DFT results

| compound | symmetry | case | functional | remark | result |
|---|---|---|---|---|---|
| zinc-blende InP | - | antimony-on-indium substitution (Sb_In) | hybrid DFT (HSE06) | - | charge-state transition level (2+/1+) referenced to the VBM 0.85 eV; charge-state transition level (2+/1+) under the CBM 0.57 eV; charge-state transition level (1+/0) referenced to the VBM 1.19 eV; charge-state transition level (1+/0) under the CBM 0.22 eV |
| Re-on-W substitutional defect in suspended monolayer 2H-WSe2 subjected to 4% equibiaxial tension | - | - | r2SCAN+rVV10 + spin-orbit coupling | depends on the cell's size; such values missed their lab check | charge-state transition level (1+/0) referenced to the VBM 0.47 eV; charge-state transition level (1+/0) under the CBM 0.50 eV; charge-state transition energy E(+1/0) on the absolute vacuum scale -4.79 eV; charge-state transition level (0/1-) referenced to the VBM 1.18 eV; charge-state transition level (0/1-) under the CBM -0.21 eV; charge-state transition energy E(0/-1) on the absolute vacuum scale -4.08 eV |
| wurtzite GaN | P63mc, no. 186 | complex of the gallium vacancy and an oxygen-on-nitrogen substitution (V_Ga–O_N), energetically preferred configuration in each charge state | hybrid DFT (HSE06) | not checked against measurements | charge-state transition level (1-/2-) referenced to the VBM 1.88 eV; linear pressure coefficient of ε(-1/-2) − E_VBM 3 meV/GPa; pressure coefficient of the (-1/-2) transition level relative to the conduction band, as depth below the CBM 35 meV/GPa |
| beta-Ga2O3 | C2/m, no. 12 | tellurium-on-oxygen substitution (Te_O), O site with Ga coordination number 3 and average bond distance 1.91 Å, supercell moment 0 μB for charge +4, 1 μB for charge +3 | hybrid DFT (HSE06) | the same atoms are lower as another defect; one charge is never the lowest (negative U) | charge-state transition level (4+/3+) referenced to the VBM 1.94 eV; charge-state transition level (4+/3+) under the CBM 2.27 eV |
| one extra Ge atom in 7% F fluorosilicate glass (SiOF) | - | cell average, taking the minimum-energy configuration from each cell | r2SCAN+rVV10 on r2SCAN geometries | not checked against measurements; the glass is a bond-switching model | charge-state transition level (2+/1+) referenced to the VBM 2.02 eV; charge-state transition level (1+/0) referenced to the VBM 3.30 eV |
| monoclinic HfO2 | - | interstitial cobalt atom (Co_i), spin magnetic moments of 2 and 1 μB in charge states +3 and +2, respectively | HISS | this method missed its lab check | charge-state transition level (3+/2+) referenced to the VBM 1.32 eV; charge-state transition level (3+/2+) under the CBM 5.26 eV |
| tetragonal ordered Ge0.25Si0.75 | P-4m2, no. 115 | fluorine-on-germanium substitution (F_Ge), alloy with an ordered atomic arrangement | hybrid DFT (HSE06) | this method missed its lab check | charge-state transition level (1+/0) referenced to the VBM 0.29 eV; charge-state transition level (1+/0) under the CBM 0.63 eV |
| wurtzite AlN | - | complex of an interstitial hydrogen atom and a germanium-on-aluminum substitution (H_i–Ge_Al), energetically preferred configuration in each charge state | hybrid DFT (HSE06) | the pair may not be bound; not checked against measurements | charge-state transition level (2+/0) referenced to the VBM 2.69 eV; linear pressure coefficient of ε(+2/0) − E_VBM -8 meV/GPa; pressure coefficient of the (+2/0) transition level relative to the conduction band, as depth below the CBM 52 meV/GPa |
| 2H-MoS2 | - | lead-on-molybdenum substitution (Pb_Mo) | G0W0 from r2SCAN + r2SCAN+rVV10 relaxation energies | spin-orbit coupling matters here, and is left out; not converged with the cell's size; not checked against measurements | charge-state transition level (1-/2-) referenced to the VBM 0.97 eV |
| C_P in single-layer phosphorene without substrate | - | - | dielectric-dependent range-separated hybrid r2SCAN | such values missed their lab check | charge-state transition level (0/1-) referenced to the VBM 1.30 eV; charge-state transition level (0/1-) under the CBM 0.85 eV; charge-state transition energy E(0/-1) on the absolute vacuum scale -4.46 eV |
| free-standing 2H-WS2 monolayer with Sc at the W site | - | - | rev-vdW-DF2 | such values missed their lab check | charge-state transition level (1-/2-) referenced to the VBM 1.91 eV; charge-state transition level (1-/2-) under the CBM -0.04 eV; charge-state transition energy E(-1/-2) on the absolute vacuum scale -4.02 eV |
| orthorhombic GeAsSe | Pnna, no. 52 | interstitial ruthenium atom (Ru_i) | r2SCAN+rVV10 with HSE06 band edges | a lower state may be missing; less sure for a partly filled d or f shell; a charge may not be stable; the guest may have taken a host atom's site | charge-state transition level (1-/2-) referenced to the VBM 2.04 eV; charge-state transition level (1-/2-) under the CBM 0.23 eV; charge-state transition level (2-/3-) referenced to the VBM 2.23 eV; charge-state transition level (2-/3-) under the CBM 0.04 eV |